Calculated properties

We ran r2SCAN meta-GGA on the (11-20) facet of PbSnSe2 (lead tin selenide) [R-3m] (d_slab = 17.3 Å) and found that its surface energy σ is 0.25 J/m².

We ran DFT (PBEsol) on the (1 0 0) facet of ordered Sc0.75Al0.25N [I4/mmm] (d_slab = 6.6 Å) and found that its surface energy σ is 1.26 J/m².

We ran r2SCAN meta-GGA on the (010) surface of HfZrO4 [Pc] (5.0 Å film) and found that its surface energy σ is 1.83 J/m².

When the (1 0 0) facet of HfMoSi (hafnium molybdenum silicide) [Pnma] (d_slab = 3.5 Å) is calculated with DFT (PBEsol), the surface energy σ is 2.92 J/m².

When the (11-20) facet of La-Ga compound LaGa2 [P6/mmm] (d_slab = 10.7 Å) is calculated with DFT-LDA (remark: doubtful: it includes the strain energy of another functional's geometry), the surface energy σ is 1.48 J/m².

When the (11-20) facet of Ag-Ru compound AgRu [P-6m2] (d_slab = 8.1 Å) is calculated with DFT (PBEsol), the surface energy σ is 1.62 J/m².

We ran rigid-ion Morse (force field) on the (0001) facet of α-quartz SiO2 [P3_221] (d_slab = 16.3 Å) and found that its surface energy σ is 2.59 J/m². Experimentally, SiO2 (quartz, P3121) has a mean surface energy of 0.78 J/m² (powder).

When the (1 0 0) facet of LaPd2Sb2 (lanthanum palladium antimonide) [P4/nmm] (d_slab = 4.6 Å) is calculated with PET-OMAD-S (machine-learned potential), the surface energy σ is 0.67 J/m².

When the (010) surface of RbRu2Ge2 [Fddd] (8.0 Å film) is calculated with MACE-MPA-0 (machine-learned potential), the surface energy σ is 1.05 J/m².

We ran DFT (PBE) on the (1 0 0) facet of OsSnS (osmium tin sulfide) [Pmn2_1] (d_slab = 4.6 Å) (remark: doubtful: it includes the strain energy of another functional's geometry) and found that its surface energy σ is 1.30 J/m².

We ran revPBE on the (1 1 0) facet of Ti-Rh-Co-Al compound TiRhCoAl [P4mm] (d_slab = 4.2 Å) (remark: doubtful: it includes the strain energy of another functional's geometry) and found that its surface energy σ is 1.74 J/m².

When the (1 1 1) facet of L12 Fe3Ni (d_slab = 10.0 Å) is calculated with EAM (force field), the surface energy σ is 1.62 J/m².

When the (11-20) facet of Cd2HgSeTe2 [P3m1] (d_slab = 9.0 Å) is calculated with PET-MAD-S 1.6 (machine-learned potential), the surface energy σ is 0.24 J/m².

When the (001) surface of Ru2Al3 [I4/mmm] (7.1 Å film) is calculated with r2SCAN meta-GGA, the surface energy σ is 1.46 J/m².

We ran DFT (PBE) on the (1 1 0) facet of HfTi2N2O [I4mm] (d_slab = 4.3 Å) (remark: doubtful: it includes the strain energy of another functional's geometry) and found that its surface energy σ is 1.10 J/m².

We ran DFT (PBE) on the (110) surface of Au [Fm-3m] (13.3 Å film) and found that its surface energy σ is 0.89 J/m². When Au (Fm-3m) is measured, the mean surface energy is 1.35 J/m².